platinum indium iodide PtInI$_7$ (space group P$\bar{1}$, triclinic), ISPIN = 1 / r2SCAN+rVV10 / heat of formation: -0.31 eV/atom
VF$_4$ (vanadium tetrafluoride) (space group P2$_1$/c, monoclinic) / r2SCANh / heat of formation: -3.19 eV/atom [experiment: formation enthalpy = -335.4 kcal/mol (298 K)]